Within B3LYP, orthorhombic O4PbSc2 (Pnma) (remark: without LO-TO splitting) is found to have a maximum zone-center phonon frequency (no LO-TO splitting) of 617 cm⁻¹.
rhombohedral BaHfNb7O24Rb7 (R3m) was studied in r2SCAN meta-GGA (remark: without LO-TO splitting), where its maximum zone-center phonon frequency (no LO-TO splitting) equals 864 cm⁻¹.
Within r2SCANh, orthorhombic O6PoTi2 (Pbcn) (remark: without LO-TO splitting) is found to have a maximum zone-center phonon frequency (no LO-TO splitting) of 868 cm⁻¹.
triclinic GaMnO8V2 (P-1) was studied in r2SCAN+U (remark: without LO-TO splitting), where its maximum zone-center phonon frequency (no LO-TO splitting) equals 968 cm⁻¹.
orthorhombic LiMgN4WY (Pna21) was studied in r2SCAN meta-GGA (remark: without LO-TO splitting), where its maximum zone-center phonon frequency (no LO-TO splitting) equals 910 cm⁻¹.
Within B3LYP, Ca2TiO4 (I4/mmm) (remark: without LO-TO splitting) is found to have a maximum zone-center phonon frequency (no LO-TO splitting) of 619 cm⁻¹.
Within HSE06+D3, rhombohedral P2STe2 (R-3m) (remark: without LO-TO splitting) is found to have a maximum zone-center phonon frequency (no LO-TO splitting) of 360 cm⁻¹.
triclinic Hf15O31Sr (P1) was studied in r2SCAN meta-GGA (remark: without LO-TO splitting), where its maximum zone-center phonon frequency (no LO-TO splitting) equals 792 cm⁻¹.
hexagonal BaNbO6Ta (P63) was studied in r2SCANh (remark: without LO-TO splitting), where its maximum zone-center phonon frequency (no LO-TO splitting) equals 795 cm⁻¹.
Within r2SCAN+U, FeScF5 (C2/c) (remark: without LO-TO splitting) is found to have a maximum zone-center phonon frequency (no LO-TO splitting) of 584 cm⁻¹.
triclinic O12TeW3 (P1) was studied in r2SCAN+U (remark: without LO-TO splitting), where its maximum zone-center phonon frequency (no LO-TO splitting) equals 1047 cm⁻¹.
Cu(BF4)F (P-1) was studied in r2SCAN+U+rVV10 (remark: without LO-TO splitting), where its maximum zone-center phonon frequency (no LO-TO splitting) equals 1103 cm⁻¹.
Within r2SCANh, tetragonal Bi2O4Zn (P42/mbc) (remark: without LO-TO splitting) is found to have a maximum zone-center phonon frequency (no LO-TO splitting) of 715 cm⁻¹.
Within r2SCAN+U, rhombohedral BiFeO6SrTi (R3) (remark: without LO-TO splitting) is found to have a maximum zone-center phonon frequency (no LO-TO splitting) of 759 cm⁻¹.
trigonal AgN4Pa3S2 (P-3m1) was studied in HSE06 hybrid DFT (remark: without LO-TO splitting), where its maximum zone-center phonon frequency (no LO-TO splitting) equals 721 cm⁻¹.
monoclinic Li2S3Zr (C2/m) was studied in r2SCAN meta-GGA (remark: without LO-TO splitting), where its maximum zone-center phonon frequency (no LO-TO splitting) equals 355 cm⁻¹.